Task: estimate the DFT-r2SCAN result for tetragonal Cu4Pd4Mn (space group I4/mmm).
Answer: calculated band gap 0.0 eV

Task: estimate the r2SCAN+rVV10 result for orthorhombic PbSrBa2S4 (space group Imma).
Answer: electron mass (along b) 0.47 m_e, electron mass (along a) 0.53 m_e and electron mass (along c) 0.67 m_e

Task: estimate the DFT-r2SCAN result for tetragonal CuNi4Y2P3 (space group P-4m2).
Answer: absorption of a small sphere in water (400 to 700 nm) 19 μm²/μm³ and absorption of a small sphere in water (700 to 1350 nm) 6.9 μm²/μm³

Task: estimate the DFT-r2SCAN result for monoclinic Al3Pd4Zr2 (space group C2/m).
Answer: formation energy -0.8 eV per atom